First-principles data

We ran DFT-r2SCAN on AlTaO4 in P2/c and found that its ρ is 7.496 g/cm3, its average nearest-neighbor distance is 1.898 Å, its lattice constant a is 4.524 Å, its b-axis length is 5.456 Å, its unit-cell edge length c is 4.882 Å and its angle between the a and c axes of the conventional cell is 91.39 degrees. Experiment gives AlTaO4 (alumotantite, Pbcn) a density of 7.47 g/cm³.
When W4TeSe7 in Cm is calculated with r2SCAN+rVV10, the ρ is 9.188 g/cm3, the average nearest-neighbor distance is 2.546 Å, the lattice constant a is 27.31 Å, the b-axis length is 3.329 Å, the unit-cell edge length c is 5.760 Å and the angle between the a and c axes of the conventional cell is 102.1 degrees.
We ran DFT-r2SCAN on ZnAlAsSe in R3m and found that its ρ is 4.488 g/cm3, its average nearest-neighbor distance is 2.432 Å, its lattice constant a is 4.010 Å, its unit-cell edge length c is 19.63 Å and its ⟨d⟩ from the Al site to its 4 NNs is 2.441 Å.
We ran DFT-r2SCAN on Ga4 Nb3 Pd4 Zr1 in Cm and found that its ρ is 9.396 g/cm3, its average nearest-neighbor distance is 2.668 Å, its lattice constant a is 8.289 Å, its b-axis length is 8.273 Å, its unit-cell edge length c is 5.913 Å and its angle between the a and c axes of the conventional cell is 110.5 degrees.
We ran DFT-r2SCAN on Nb1 W3 in Cmcm and found that its ρ is 16.38 g/cm3, its average nearest-neighbor distance is 2.758 Å, its lattice constant a is 6.400 Å, its b-axis length is 9.040 Å, its unit-cell edge length c is 4.518 Å and its ⟨d⟩ from the W site to its 8 NNs is 2.767 Å.
We ran DFT-r2SCAN on Al2 Ga2 Ge1 O8 in C2/m and found that its ρ is 4.808 g/cm3, its average nearest-neighbor distance is 1.803 Å, its lattice constant a is 12.06 Å, its b-axis length is 2.965 Å, its unit-cell edge length c is 9.266 Å and its angle between the a and c axes of the conventional cell is 124.8 degrees.
When Mg2 Se1 Te5 Zn4 in P3m1 is calculated with DFT-r2SCAN, the ρ is 4.869 g/cm3, the average nearest-neighbor distance is 2.632 Å, the lattice constant a is 4.341 Å, the unit-cell edge length c is 21.46 Å and the ⟨d⟩ from the Mg site to its 4 NNs is 2.747 Å.
When Ga1 Rh1 Ru1 Sc1 in F-43m is calculated with DFT-r2SCAN, the ρ is 8.939 g/cm3, the average nearest-neighbor distance is 2.679 Å, the lattice constant a is 6.186 Å and the ⟨d⟩ from the Sc site to its 8 NNs is 2.679 Å.
We ran DFT-PBEsol on Er1 O2 Sc1 in R-3m and found that its ρ is 6.252 g/cm3, its average nearest-neighbor distance is 2.054 Å, its lattice constant a is 3.504 Å, its unit-cell edge length c is 18.30 Å and its ⟨d⟩ from the Er site to its 6 NNs is 2.291 Å.
We ran DFT-r2SCAN on Hg1 Mg3 Se3 Te1 in Amm2 and found that its ρ is 4.621 g/cm3, its average nearest-neighbor distance is 2.627 Å, its lattice constant a is 4.352 Å, its b-axis length is 8.697 Å, its unit-cell edge length c is 12.11 Å and its average distance d_avg from Te to the 4 nearest atoms is 2.764 Å.
We ran DFT-r2SCAN on Cu4 I5 Li1 in R-3m and found that its ρ is 6.194 g/cm3, its average nearest-neighbor distance is 2.875 Å, its lattice constant a is 4.079 Å, its unit-cell edge length c is 49.98 Å and its ⟨d⟩ from the Cu site to its 6 NNs is 2.866 Å.
We ran DFT-PBEsol on Ca2 O3 Ta1 in C2/m and found that its ρ is 7.128 g/cm3, its average nearest-neighbor distance is 2.282 Å, its lattice constant a is 5.473 Å, its b-axis length is 3.173 Å, its unit-cell edge length c is 8.294 Å and its angle between the a and c axes of the conventional cell is 90.09 degrees.